Simulation summary

Q: What does r2SCAN on HSE06 geometries give for V$_\text{Ga}$–Te$_\text{P}$ in gallium phosphide (GaP) (charge -1, spin 1/2, about Cs symmetry, nucleus: P with 3 Ga at 2.31 to 2.33 Å, 3.73 Å from the atom with the most spin, mean of 2 alike)?
A: The spin density integrated over the atom's Voronoi cell is 0.040 electrons.

Task: estimate the r2SCAN+rVV10 result for the reaction O-H* + SiH2Cl2 → O-SiH2Cl* + HCl (first ligand exchange) on hydroxylated monoclinic ZrO$_2$(-111) surface with a bridging OH density of 4.5 nm⁻² (1.33 nm² supercell) (remark: not checked against measurements).
Answer: energy of adsorption before reaction, with negative values for bound states -1.85 eV and E$_{rxn}$ (separated products vs. separated reactants) -1.02 eV

Q: What does r2SCAN+rVV10 give for one CO2 molecule in amorphous phase of GeSe$_2$ (TS geometry at one supercell's bottleneck, centred 2.42 Å from the nearest atom of the empty host, with a closest O–Se contact of 2.83 Å) (remark: a learned potential made the glass)?
A: The 7th highest harmonic normal-mode frequency of the gas species with the glass network fixed is 120 cm-1 and the 8th highest harmonic normal-mode frequency of the gas species with the glass network fixed is 100 cm-1.

Task: estimate the DFT-r2SCAN result for SiO2 (P41212) (α-cristobalite structure, in shear on (011) along [100], other stresses relaxed).
Answer: relative volume change at 1.4% shear strain 0.0 %, relative volume change at 3.5% shear strain -0.1 %, relative volume change at 7% shear strain -0.9 %, relative volume change at 10.5% shear strain -2.0 %, relative volume change at 14% shear strain -3.3 % and relative volume change at 17.5% shear strain -4.7 %

Task: estimate the PW6B95-D3(BJ)//ωB97X-D3(BJ) result for the gas-phase addition Mo((CH3)3CN)2Cl2 + CH3OH → Mo((CH3)3CNH)((CH3)3CN)(CH3O)Cl2 (remark: not checked against measurements).
Answer: enthalpy of reaction at 298 K -52.4 kJ/mol

Q: What does ωB97M-V//ωB97X-D3(BJ) give for gaseous Co(C2Me2)(CO)2(NO) (name: (2-butyne)dicarbonyl(nitrosyl)cobalt) (remark: spin-contaminated)?
A: The weight of Co-centered 3d orbitals in the vertical-ionization hole orbital is 60 %, the weight of C-centered 2p orbitals in the vertical-ionization hole orbital is 12 %, the weight of N-centered 2p orbitals in the vertical-ionization hole orbital is 11 %, the weight of O-centered 2p orbitals in the vertical-ionization hole orbital is 11 % and the root-mean-square (RMS) radius of the orbital from which the electron is removed in vertical ionization is 1.6 angstrom.

Task: estimate the HSE06 on r2SCAN geometries result for Au dopant on the Ga sublattice at the As-core Lomer dislocation (pure edge) in gallium arsenide (GaAs) (F-43m) (Burgers vector 1/2⟨110⟩, line along ⟨110⟩, glide plane (001), core structure: 5/7 ring, one defect per 16.0 Å of line) (remark: not checked against measurements; the crystal between the cell's cores is strongly sheared).
Answer: lowest-formation-energy charge state in the dislocation core, E$_F$ − E$_V$ = 47% of E$_g$ -2 e, thermodynamically stable defect charge state in bulk, E$_F$ at 47% of the band gap above the VBM -1 e, +1/0 charge-state transition energy in the bulk crystal, away from the dislocation, referenced to the bulk valence band edge 0.02 eV, 0/-1 charge-state transition energy in the bulk crystal, away from the dislocation, referenced to the bulk valence band edge 0.36 eV and -1/-2 charge-state transition energy in the bulk crystal, away from the dislocation, referenced to the bulk valence band edge 0.70 eV

Q: What does binary-encounter-Bethe (BEB) theory on G0W0 levels//ωB97X-D3(BJ) give for gaseous AlMe2(SiH3) (name: dimethyl(silyl)aluminium) (remark: not checked against measurements)?
A: The electron-impact total ionization cross section (TICS) at 70 eV is 14.8 Å², the electron-impact total ionization cross section (TICS) at 100 eV is 13.8 Å², the electron-impact total ionization cross section (TICS) at 200 eV is 10.3 Å², the electron-impact total ionization cross section (TICS) at 500 eV is 5.76 Å² and the electron-impact total ionization cross section (TICS) at 1000 eV is 3.42 Å².

Task: estimate the rev-vdW-DF2 result for an ordered monolayer of the aminosilane C22H49NSi (O-H* + R-SiMe2(NMe2) → O-SiMe2R* + HNMe2, R = octadecyl) on hydroxylated rutile SnO2(110), with 4.7 terminal OH and 4.7 bridging OH per nm² (areal density 2.33 nm⁻², 1-molecule supercell) (remark: this kind of calculation missed its lab check; sensitive to the slab's thickness; such tilts were far too large).
Answer: chain tilt angle from the surface normal 65 degrees

Q: What does r2SCAN+rVV10 give for the band of the symmetric C-H stretch of CH3 bonded to Si (3 modes per cell) at the reacting site after the step O-H* + SiMe3(NMe2) → O-SiMe3* + HNMe2 on β-Si3N4(0001) with 6.0 OH and 6.0 NH per nm² (1.5 nm² cell) (remark: such values missed their lab check in r2SCAN+rVV10; the product may have lower forms)?
A: The intensity-weighted mean harmonic frequency is 3006 cm-1, the Morse-corrected vibrational frequency is 2879 cm-1 and the harmonic frequency of the deuterated isotopologue (D replacing H) is 2161 cm-1.

Task: estimate the RPBE-D3(0) on r2SCAN+rVV10 geometries result for one C atom on free-standing monolayer h-BN with a four-atom hole (one B and its three neighbours) (remark: barely checked against measurements).
Answer: binding energy at the most stable site (relative to the free atom, positive if bound) 5.38 eV and energy of the deepest site relative to adsorption on the pristine sheet -4.35 eV

Q: What does rev-vdW-DF2 give for HCHO* dissociation into CH$_2$* + O* on the Mo(110) surface at an acac coverage of 2.3 nm⁻² (1.75 nm² cell, acac: acetylacetonate) (remark: this method missed its lab check on clean surfaces' barriers; the layer has a lower arrangement that the search missed; any barrier to entering the layer is left out)?
A: The TS energy vs. gas-phase reactant is -1.50 eV.

Task: estimate the rev-vdW-DF2 result for the reaction Al(CH3CH(CH2)CH3)2(dmap)* → Al(CH3CH(CH2)CH3)2* + dmap* on Al/Cu-terminated η2-CuAl(001) (axes b < c < a) (dmap: 1-dimethylamino-2-propoxide) (remark: this method missed its lab check; the barrier may be far too high, as the path may not begin at the reactant's lowest pose).
Answer: E$_a$ from the adsorbed reactant 1.49 eV and TS energy vs. gas-phase reactant -0.80 eV

Task: estimate the PBEsol on HSE06 geometries result for N$_\text{O}$–F$_\text{O}$ in magnesium oxide (MgO) (charge +1, spin 1/2, about C2 symmetry, nucleus: Mg with 4 O at 2.02 to 2.10 Å, 1 N at 2.10 Å and 1 F at 2.25 Å, 2.1 Å from the atom with the most spin, mean of 2 alike) (remark: the sign means little, as η is near 1).
Answer: ²⁵Mg nuclear quadrupole coupling constant 8.21 MHz

Task: estimate the r2SCAN ΔSCF result for a Zn atom (neighbours O at 1.89, 1.89, 1.97 and 2.09 Å; nearest metal Zn at 2.74 Å) in amorphous In-Ga-Zn-O (In:Ga:Zn = 1:4:1) (non-defective cell, melt-quench realization 8) (remark: not checked against measurements; a learned potential made the glass).
Answer: E$_B$(Zn 2p) − ⟨E$_B$(Zn 2p, defect-free film)⟩ -0.25 eV

Q: What does r2SCAN ΔSCF on r2SCAN+rVV10 geometries give for a C atom (bonded to H, 2 C and Ru; one of 4 alike) of intact adsorbed (2,4-dimethylpentadienyl)(ethylcyclopentadienyl)ruthenium on uncovered (110) face of tungsten (θ = 0.88 nm⁻²) (remark: not checked against measurements; partly dissociated, with a bond stretched by over 18%)?
A: The initial-state part of the C 1s shift (relative to C bonded to H, 2 C and Ru in gaseous Ru(EtCp)(dmpd), a mean over 4 such atoms, after adding the adsorbate-free surface's work function) is 1.62 eV.

Q: What does r2SCAN-D4//ωB97X-D3(BJ) give for the gas-phase protolysis of Si(CH$_3$)$_3$(N(CH$_3$)$_2$) by CH$_3$CH$_2$OH to Si(CH$_3$)$_3$(OCH$_2$CH$_3$) + HN(CH$_3$)$_2$ (remark: the same calculation in ωB97M-V missed its lab check on activation energies)?
A: The enthalpy of the singlet transition state relative to the separated reactants at 298 K is 64.8 kJ/mol.

Q: What does r2SCAN+rVV10 give for the etch step (*As)2(*AsBr)InBr → the surface without it + InBr(g) (InBr leaving; once the site has reacted with 1 Br2) on clean (110) surface of In$_{0.5}$Ga$_{0.5}$As (1.46 nm² supercell) (remark: not checked against measurements; it's only for a move to another site; the alloy is an ordered stand-in; the saddle may be that of another motion)?
A: The forward activation energy is 2.16 eV, the E$_a$,rev (from the adsorbed products) is 0.70 eV and the overall activation barrier including product desorption (maximum energy increase from any state to a subsequent one) is 2.74 eV.

Task: estimate the r2SCAN+rVV10 result for Si$_2$H$_6$ adsorbate on a substrate-free WS$_2$ monolayer (intact molecule, surface coverage 0.72 nm^-2).
Answer: shortest non-bonded adsorbate Si to surface S distance 3.67 angstrom, largest-magnitude change in Si-Si bond length on adsorption (signed) 0.013 angstrom and largest change in Si-H bond length on adsorption 0.001 angstrom

Q: What does DFT-HSE06 give for V$_\text{N}$–Zr$_\text{Al}$ in aluminum nitride (AlN) (charge +1, spin 1/2, about Cs symmetry, nucleus: Al with 4 N at 1.88 to 1.96 Å, 4.75 Å from the atom with the most spin) (remark: the isotropic part lacks core polarization)?
A: The isotropic component of the aluminum-27 hyperfine interaction is 7.29 MHz and the ²⁷Al anisotropic hyperfine constant b (A∥ = a + 2b) is 0.95 MHz.

Task: estimate the r2SCAN+rVV10 result for the ligand transfer F* + AlH(CH3)2 → H* + AlF(CH3)2, which hands H to a top Li atom (originally bonded to 5 F) on LiF(100) (1.18 nm² cell).
Answer: ΔZPE_ads (before reaction) 0.03 eV

Task: estimate the r2SCAN ΔSCF on r2SCAN+rVV10 geometries result for a surface O atom (bonded to 3 Hf; 3.2 Å below the adsorbate-free surface's top heavy atom; one of 2 alike) beside intact adsorbed Hf(NEtMe)4 on fluorinated m-HfO$_2$(-111) at a coverage of 18.3 F atoms nm⁻² (θ = 0.76 nm⁻²) (remark: its lab check passed, but had no case like this; the surface is metastable, as it has a lower form; a bond of the surface opens).
Answer: O 1s core-level binding energy (CLBE, from the surface's pre-adsorption vacuum level, aligned to one measured peak) 537.65 eV, oxygen 1s core-electron binding energy shift (ΔCEBE) from the same level in the substrate -0.19 eV, O 1s XPS shift due to initial-state effects, measured from the substrate's own peak -0.18 eV and final-state term of ΔE$_B$(O 1s) relative to the substrate peak -0.01 eV

Task: estimate the DFT-r2SCAN result for P on In's site next to a vacancy of In in zinc-blende InP (F-43m) (charge -1, atom: P with 4 P at 2.18 to 2.26 Å, part of the defect).
Answer: P Bader charge q (ground state) 0.04 e and Δq$_{Bader}$(P) relative to the pristine bulk 0.86 e

Q: What does r2SCAN molecular dynamics give for one impact of a neutral 50 eV Ar atom on bare Al(100) (incident along the normal, aimed at a point 0.1 Å from the highest Al atom, on a line that passes 0.10 Å from Al at the top and 1.90 Å from Al 2.1 Å below the top, slab at 0 K, depths below the host's highest atom, negative above it) (remark: one trajectory, not a mean)?
A: The E$_k$(slab) after 31.5 fs is 37.87 eV, the E$_k$(slab) after 61 fs is 23.32 eV, the E$_k$(slab) after 146.3 fs is 5.66 eV, the E$_k$(slab) after 196.9 fs is 5.28 eV, the E$_k$(slab) after 215.8 fs is 4.64 eV and the E$_k$(slab) after 253.5 fs is 4.82 eV.

Task: estimate the r2SCAN-D4/SMD//B3LYP-D4 result for the aqueous cleavage of the Ta-O bond of TaO(OH)2-OTaO(OH)2 (a cluster model of Ta2O5) by acetic acid (3 further explicit waters, etchant at 1 mol/L, a path on which the metal first binds the new group) (remark: this method missed its lab check; includes the metal's uptake of water; the metal may hold too few waters; forms with a further bridge, which can be much lower, were left out).
Answer: G(TS4) − G(separated reactants) for Ta-O cleavage at 25 °C -51.0 kJ/mol and Gibbs free energy change from the separated reactants to the product complex at 25 °C -68.6 kJ/mol

Q: What does r2SCAN+rVV10 give for vacancy-compensated Al-doped rocksalt Zn$_{0.67}$Mg$_{0.33}$O (Al on 4.17% and vacancies on 2.08% of all cation sites) (stress-free, Zn$_{29}$Mg$_{16}$Al$_2$O$_{48}$ SQS supercell, one configuration)?
A: The effective coordination number of oxygen is 5.8 and the average bond length of O is 2.101 angstrom.

Q: What does PBE0-D3(BJ)/SMD//B3LYP-D4 with no outer waters and a literature proton hydration energy give for [Cu(HO$_2$)(H$_2$O$_2$)(O$_2$)(H$_2$O)](aq) + e⁻ ⇌ [Cu(HO$_2$)$_3$(H$_2$O)]⁻(aq) (ligand, in any protonation state: peroxide) (remark: the same calculation in ωB97M-V/SMD missed its lab check; the method's mean absolute error on like measurements is 0.38 V; a ligand is largely a radical, so the oxidation state is only formal)?
A: The standard reduction potential E° versus the standard hydrogen electrode is 0.33 V.

Task: estimate the r2SCAN on HSE06 geometries result for the point defect Fe$_\text{La}$ in hexagonal lanthana (charge +1, spin 3, about Cs symmetry, nucleus: La with 7 O at 2.32 to 2.73 Å, 3.38 Å from the atom with the most spin, mean of 2 alike) (remark: hardly checked against measurements for such a metal; the isotropic part lacks core polarization).
Answer: ¹³⁹La isotropic hyperfine coupling constant 4.81 MHz and ¹³⁹La dipolar hyperfine term A$_{dip}$ (A∥ = A$_{iso}$ + 2A_dip) 0.79 MHz

Task: estimate the DFT-r2SCAN result for an O atom (bonded to 1 In, 1 Ga and 1 Zn; 3.25 Å from the defect) at an O vacancy (charge +2; the missing O was bonded to 2 Ga; nearest metals Ga at 1.6 Å, Ga at 2.7 Å, Zn at 2.8 Å, Ga at 3.1 Å and In at 3.5 Å) in amorphous In-Ga-Zn-O (In:Ga:Zn = 1:3:2) (remark: such values missed their lab check; a learned potential made the glass; includes a lasting rearrangement of the glass).
Answer: ¹⁷O quadrupole coupling constant (C_Q) 4.58 MHz and asymmetry η$_Q$ of the quadrupole coupling tensor 0.74

Q: What does transition-state theory with Eckart tunneling on r2SCAN-D4//ωB97X-D3(BJ) give for the gas-phase silylation MgCp2 + SiH4 → Mg(SiH3)Cp + CpH (remark: not checked against measurements)?
A: The log10 rate constant (cm3 molecule-1 s-1, 100 °C, high-P limit) is -31.1, the log10 rate constant (cm3 molecule-1 s-1, 200 °C, high-P limit) is -27.1, the log10 rate constant (cm3 molecule-1 s-1, 300 °C, high-P limit) is -24.4 and the log10 rate constant (cm3 molecule-1 s-1, 400 °C, high-P limit) is -22.5.

Q: What does r2SCAN+rVV10 give for Li-doped rocksalt ZnO with 8.33% cation substitution and charge-compensating vacancies on 4.17% of the oxygen sites (stress-free, Zn$_{44}$Li$_4$O$_{46}$ SQS supercell, one configuration) (remark: the same calculation in HSE06 missed its lab check)?
A: The computed energy gap (counting any defect levels) is 1.23 eV.

Q: What does DFT-r2SCAN give for the point defect Zr$_\text{Al}$ in ordered Ga$_{0.875}$Al$_{0.125}$As (F-43m) (chemically ordered alloy)?
A: The unpaired electron count at charge +1 is 0.0, the unpaired electron count at charge 0 is 1 and the on-site magnetic moment of Zr in the 0 charge state, integrated over the PAW sphere is 0.53 Bohr magnetons.